First-principles data

Calculations on Ga6AlIn5As3Sb9 (space group No. 8) with DFT (r2SCAN) yield an alloy formation enthalpy from the R3m parent compounds Ga2Al2AsSb3 and Ga2In2AsSb3 of -2.438 meV/atom.